{"formula": "Ga4MgLa5", "sg": "P4/mmm, tetragonal", "xc": "r²SCAN", "real dielectric function ε_1(633 nm)": -3.9, "ε″(633 nm)": 23}
{"formula": "Pt6La2Sb", "sg": "C2/m, monoclinic", "xc": "r²SCAN", "real dielectric function ε_1(633 nm)": -1.4, "ε″(633 nm)": 20}
{"formula": "InMg3Te4", "sg": "I-42m, tetragonal", "xc": "r2SCAN+rVV10", "real dielectric function ε_1(633 nm)": 6.9, "ε″(633 nm)": 1.9}
{"formula": "Pd9ZrTe2", "sg": "P4/mmm, tetragonal", "xc": "r²SCAN", "real dielectric function ε_1(633 nm)": 6.1, "ε″(633 nm)": 23}
{"formula": "BiSc6Sb3As2", "sg": "C2/m, monoclinic", "xc": "r²SCAN", "real dielectric function ε_1(633 nm)": 8.1, "ε″(633 nm)": 15}
{"formula": "Ga2IrY2", "sg": "C2/m, monoclinic", "xc": "r²SCAN", "real dielectric function ε_1(633 nm)": 0.98, "ε″(633 nm)": 17}
{"formula": "SnZn2Pt9", "sg": "P4/mmm, tetragonal", "xc": "r²SCAN", "real dielectric function ε_1(633 nm)": 3.1, "ε″(633 nm)": 39}
{"formula": "Pd4Mg2Y3", "sg": "C2/m, monoclinic", "xc": "r²SCAN", "real dielectric function ε_1(633 nm)": -5.3, "ε″(633 nm)": 11}
{"formula": "Y6Ge2BiTe3", "sg": "C2/m, monoclinic", "xc": "r2SCAN+rVV10", "real dielectric function ε_1(633 nm)": 7.7, "ε″(633 nm)": 11}
{"formula": "GaBaSi", "sg": "P-6m2, hexagonal", "xc": "r²SCAN", "real dielectric function ε_1(633 nm)": 12, "ε″(633 nm)": 11}
{"formula": "ScZr2Ag", "sg": "Cm", "xc": "r²SCAN", "real dielectric function ε_1(633 nm)": -3.8, "ε″(633 nm)": 25}
{"formula": "Zr2MnAu", "sg": "P4/mmm", "xc": "r²SCAN", "real dielectric function ε_1(633 nm)": -4.0, "ε″(633 nm)": 22}
{"formula": "Rh10GeAs4", "sg": "R-3m, rhombohedral", "xc": "r²SCAN", "real dielectric function ε_1(633 nm)": 0.51, "ε″(633 nm)": 15}
{"formula": "Sn4Na9", "sg": "P6_3/mmc, hexagonal", "xc": "r²SCAN", "real dielectric function ε_1(633 nm)": 8.0, "ε″(633 nm)": 11}
{"formula": "In2Se", "sg": "P-3m1, trigonal", "xc": "r2SCAN+rVV10", "real dielectric function ε_1(633 nm)": 12, "ε″(633 nm)": 26}
{"formula": "MoTaTi2", "sg": "Immm, orthorhombic", "xc": "r²SCAN", "real dielectric function ε_1(633 nm)": -3.8, "ε″(633 nm)": 20}
{"formula": "Ir3W2V", "sg": "Pmmm, orthorhombic", "xc": "r²SCAN", "real dielectric function ε_1(633 nm)": 8.0, "ε″(633 nm)": 28}
{"formula": "CdPd6Ce", "sg": "P4/mmm, tetragonal", "xc": "r²SCAN", "real dielectric function ε_1(633 nm)": 5.9, "ε″(633 nm)": 22}
{"formula": "Fe3LaSi2", "sg": "P6_3/mmc, hexagonal", "xc": "r²SCAN", "real dielectric function ε_1(633 nm)": -2.2, "ε″(633 nm)": 17}
{"formula": "In2ZnMgCa4", "sg": "R-3m, rhombohedral", "xc": "r²SCAN", "real dielectric function ε_1(633 nm)": -0.33, "ε″(633 nm)": 15}
{"formula": "Sn2Zn2Sr", "sg": "P4/nmm, tetragonal", "xc": "r²SCAN", "real dielectric function ε_1(633 nm)": 11, "ε″(633 nm)": 25}
{"formula": "SnIn2Au3", "sg": "Immm, orthorhombic", "xc": "r²SCAN", "real dielectric function ε_1(633 nm)": -31, "ε″(633 nm)": 21}
{"formula": "HfZrPt2", "sg": "Amm2", "xc": "r²SCAN", "real dielectric function ε_1(633 nm)": -1.6, "ε″(633 nm)": 20}
{"formula": "Co2GeP", "sg": "P2_1/c, monoclinic", "xc": "r²SCAN", "real dielectric function ε_1(633 nm)": 4.3, "ε″(633 nm)": 22}